Compound & Space group & Functional & Calculated bandgap energy [eV] \\
\hline
Th2WN3 & Immm & r²SCAN & 0.0 \\